Simulation summary

Formula; Space group; Functional; net magnetization [μB/atom]
NaSc₃Sb₂O₈; P3̄m1; r2SCAN+rVV10; 0.00
CuMg3SbF5; P1; r2SCAN+rVV10; 0.00